DFT results

DFT-HSE06 gives tetragonal BiZn₂BF₄ (I-4) a net magnetization of 0.00 μ_B/atom.

DFT-r2SCAN predicts that zinc-blende GaAs (F-43m) has a formation energy from the elements of -0.45 eV per atom. Measurements on GaAs (F-43m) find a formation enthalpy of -71 kJ/mol (298 K).

DFT-r2SCAN gives CaAl2SiS6 (Cccm) a formation energy from the elements of -1.34 eV per atom.

DFT-r2SCAN gives Ta6Si5 (Ibam) a net magnetization of 0.00 μ_B/atom.

B3LYP predicts that rhombohedral CaGe₃Se₄ (R3m) has a theoretical band gap Eg of 1.83 eV.

DFT-r2SCAN gives monoclinic PbAs₂Te₄ (C2/c) (carriers: holes, per-atom: 0.05) a superconducting Tc at 0.05 holes/atom (r2SCAN) of 3.6 K, a Tc (anisotropic, r2SCAN, 0.05 holes/atom) of 4.0 K, a r2SCAN electron-phonon coupling constant λ at a doping of 0.05 holes per atom of 0.78 and an ω_log (r2SCAN, 0.05 holes/atom) of 7.6 meV.

r2SCAN with the coupling to phonons predicts that orthorhombic Ti₄Be₂ZnB₄ (Cmmm) has an electronic specific heat coefficient γ calculated with r2SCAN of 9.76 mJ/(mol K²).

r2SCAN+D4 predicts that orthorhombic HBr(0 1 1) surface (Pnma) has a γ_surf of 0.08 J/m².

AMSET without the carriers' screening of phonons (r2SCAN's bands fitted to HSE06's, with spin-orbit coupling) gives monoclinic ordered Cd₀.₅Zn₀.₅Sb (P2₁/c) a p-type carrier mobility at 600 K computed with AMSET of 190 cm² V⁻¹ s⁻¹, a maximum p-type power factor at 600 K from AMSET of 31.5 μW/(cm K²), a Seebeck coefficient calculated with AMSET at 600 K and a hole concentration of 10¹⁹ cm⁻³ of 278 μV/K, a p-type zT_max at 600 K for an assumed κ_lat of 0.99, a hole mobility μh at 600 K along the second-highest-mobility axis (AMSET) of 165 cm² V⁻¹ s⁻¹ and a 1/τ_POP (holes, pure crystal, 600 K) of 32.6 per ps.

r2SCANh predicts that rhombohedral Ca₇(CN₂)₃F₈ (R-3m) has a theoretical band gap Eg of 4.71 eV.

r2SCAN's bands fitted to HSE06's (with spin-orbit coupling) predicts that monoclinic Cu₂CdSiS₄ (Pc) has a signed HSE06+SOC energy gap of the underlying bands (negative = overlap) of 2.54 eV.

DFT-r2SCAN gives tetragonal Sm₅Mg₁₄Bi₅ (P4/mmm) a density ρ of 5.53 g/cm3, a decomposition energy ΔEd (compound minus competing phases) of 46 meV per atom and a N(EF) of 0.35 per eV per atom.

DFT-r2SCAN gives kyanite (Al2SiO5) (P-1) a G of 134 GPa and a modulus of elasticity of 326 GPa. When it is measured, the shear modulus is 96.6 GPa (kyanite, 298 K). When Al2SiO5 (sillimanite, Pnma) is measured, the Young's modulus is 235.9 GPa.

HSE06+D3 predicts that triclinic ZnC₃H₉P₂O₆N·H₂O (P-1) has a formation energy from the elements of -0.99 eV per atom.

DFT-r2SCAN predicts that ZnW6O12 (R-3) has a G of 80 GPa and a modulus of elasticity of 199 GPa.

DFT-r2SCAN predicts that orthorhombic PtGe₄ (Ccce) has a transport spin polarisation Pt (negative for minority spin) of 0.00 %, a smallest principal plasma frequency of 2.45 eV, a largest plasma energy ħω_p along any direction of 3.08 eV, a resistivity–mean free path product of 40.0 10⁻¹⁶ Ω m², a ρ0λ along the optimal transport axis of 32.4 10⁻¹⁶ Ω m² and a product of bulk resistivity and mean free path along the least favourable axis of 47.1 10⁻¹⁶ Ω m².